PBEsol predicts that TiAgAl2 (space group P-6m2) (remark: without LO-TO splitting) has a maximum zone-center phonon frequency (no LO-TO splitting) of 331 cm-1.
GFN1-xTB (tight binding) gives 2H-WSe2 (space group P63/mmc) (+1.5% biaxial strain in the (0001) plane) a lowest zone-center optical phonon frequency (negative if imaginary) of 21.50 cm-1.
r²SCAN gives F5 Pd1 Rb2 (space group P4/mmm) (-2.4% biaxial strain parallel to (100)) (remark: without LO-TO splitting) a maximum zone-center phonon frequency (no LO-TO splitting) of 601 cm-1.
PET-OMat-S (machine-learned potential) gives Al4 As1 Sb3 (space group P3m1) a cell volume per atom of 28.5 Å^3/atom.